Simulation summary

We ran LAK on r2SCAN geometries on a Ga atom (bonded to 4 O; 3.11 Å from the defect) at an O vacancy (charge 0; the missing O was bonded to 1 In and 2 Zn; nearest metals In at 1.7 Å, Zn at 1.7 Å, Zn at 2.9 Å, Ga at 3.1 Å and Ga at 3.3 Å) in low-density a-InGaZnO4 (ρ = 5.24 g/cm³) (remark: such values missed their lab check; a learned potential made the glass) and found that its ⁷¹Ga quadrupole coupling constant (C_Q) is -12.0 MHz.